{"compound": "monoclinic Hf2Ta2C3 (001) surface", "space_group": "C2/m, no. 12", "system": "Hf termination above C", "method": "DFT (r2SCAN)", "mean of the two principal surface stresses (tension positive) [N/m]": 2.4}